Calculated properties

K$_4$Ti$_9$O$_{20}$ in C2 by r²SCAN+U -> formation energy -3.10 eV per atom